Simulation summary

B₄N₂PAs (R3m, No. 160), uniaxial [0001] strain of -1.5% by optB88-vdW → calculated smallest direct gap 0.900 eV
Se2S (C2), +1% biaxial strain in the (010) plane, other dimensions held by HSE06+D3 → calculated smallest direct gap 2.742 eV
AcCuSO₆ (P312, No. 149) by GGA-PBEsol → volume 12 Å³/atom
K₂NaLiS₂ (P-4m2, No. 115) by rMGGAC (remark: doubtful) → hole mass (harmonic mean over directions) 1.520 m_e
RbCs₄AuP₂ (R-3m, No. 166) by HSE → volume 38 Å³/atom
VRe (Pm-3m, No. 221) by optB88-vdW → formation energy -0.4 eV/atom
YWN₃ (Pm, No. 6), (001)-plane biaxial strain: +2.4% by r²SCAN → lattice constant a 4.147 Å, lattice constant b 3.710 Å, lattice constant c 5.483 Å, density 6.647 g/cm³, mean distance to the nearest neighbour 1.954 Å, shortest distance from Y to its first shell of neighbours 2.294 Å
Cs3La3Te2S4 (P1) by GGA-PBEsol → static dielectric constant 14
ZrSe2 (R-3m) by r2SCAN+D3(BJ) → lattice constant a 3.789 Å, lattice constant c 18.98 Å, density 5.260 g/cm³, mean distance to the nearest neighbour 2.690 Å, shortest distance from Zr to its first shell of neighbours 2.690 Å, longest distance from Zr to its first shell of neighbours 2.690 Å; vs measured: ZrSe2 (P-3m1): density = 5.47 g/cm³
Co₃NiFe₄ (Im-3m, No. 229) by r²SCAN (remark: without LO-TO splitting) → highest zone-center phonon frequency 310 cm-1
hcp Ru (P63/mmc), -3% uniaxial strain along [11-20] by GFN1-xTB (tight binding) → lowest optical phonon at the zone centre (negative if imaginary) 153.5 cm⁻¹
KTlO₂ (P-3m1, No. 164) by PET-MAD-S 1.6 (machine-learned potential) → bulk modulus 80 GPa
MoTlOCl₄ (C2, No. 5), (100)-plane biaxial strain: +0.75% by r2SCAN+rVV10 → longest distance from O to its first shell of neighbours 1.686 Å, strain normal to the (100) plane -0.800 %
HfNbRuZn (I4/mmm, No. 139) by PET-OMAD-S (machine-learned potential) → formation energy -0.2 eV/atom
RbScO2 (P63/mmc), +2% uniaxial strain along [1-100], other dimensions held by WC → calculated smallest direct gap 3.792 eV
ScPO₄ (Cmmm, No. 65) by PET-OMAD-S (machine-learned potential) → shear modulus (Hill average) 130.1 GPa, Young's modulus (Hill average) 326.0 GPa, Poisson's ratio (Hill average) 0.253, longitudinal speed of sound in a polycrystal 9.847 km/s, transverse speed of sound in a polycrystal 5.662 km/s, elastic Debye temperature 882.6 K